DFT results

Compound  Space group  System  Functional  Remark  Electron band mass [m0]  lab value
TaAlPb2O6  P4/mmm  -  LDA  doubtful  0.40  -
SnHfO4  P2_12_12  -  r2SCAN  -  0.40  -
CdBr2  -  two-dimensional structure, on the lattice of CdCl2  LDA  -  0.34  -
GaNbC2  P63mc  +3% biaxial strain in the (11-20) plane, other dimensions held  LAK  -  0.32  -
ordered SnS1.75Se0.25  R3m  -  PBEsol  -  0.39  -
InMg6LiO8  P4/mmm  +1.5% biaxial strain in the (110) plane, other dimensions held  PBE  -  0.36  -
Ga3AlP4  P3m1  on the lattice of Ga3AlAs4  PBEsol+D3  -  0.10  -
V4BiLiO12  P-1  at 10 GPa  PBEsol  doubtful  1.88  -
ordered Ba0.8Ca0.2O  I4/mmm  +1.6% biaxial strain in the (100) plane, other dimensions held  PBE  -  0.53  -
Sr3PSb  Pmm2  -  PBEsol  doubtful: the gap is so narrow that the bands may be inverted  0.28  -
HfGe2SiO8  P3  +2.4% biaxial strain in the (0001) plane  PBE  -  0.73  -
BiSb3S6  -  two-dimensional structure, +2% uniaxial strain in its plane, at right angles to a shortest lattice vector, other dimensions held  PBE  -  0.52  -
WTiO5  I4mm  -  PBEsol  doubtful  0.37  -
4H-SiC  -  +1.5% biaxial strain in the (0001) plane  GFN1-xTB (tight binding)  -  0.55  unstrained SiC (4H, P63mc): electron mass = 0.4 m_e (per valley with 3 valleys, used for Richardson constant on (0001))
SnTiCa2O6  P4/mmm  at 3 GPa  PBEsol  doubtful  0.63  -
Zr2TiGeO8  Cm  -3.6% biaxial strain in the (010) plane, other dimensions held  PBEsol  doubtful  3.86  -
TiHfSr2O6  Amm2  -  r2SCAN  -  1.93  -
KTaO3  Pm-3m  -2% biaxial strain in the (001) plane  PBEsol  -  0.38  unstrained KTaO3 (perovskite, Pm-3m): electron mass = 0.8 m_e (density-of-states, Seebeck coefficient)
MoO3  -  sheet  PBE+SOC  -  0.57  -
Al5AgS8  F-43m  at 3 GPa  PBE  -  0.23  -
Zn2SnMgO4  P-42m  -  WC  doubtful  0.41  -
Cd4SSeTe2  Pm  at 1 GPa  PBE  -  0.06  -
ordered Na0.5Li0.5C  Imm2  +3% biaxial strain in the (010) plane  r2SCAN+D3(BJ)  -  0.74  -
AlScYN3  Cm  +3% uniaxial strain along [010]  LDA  doubtful: the gap is so narrow that the bands may be inverted  0.29  -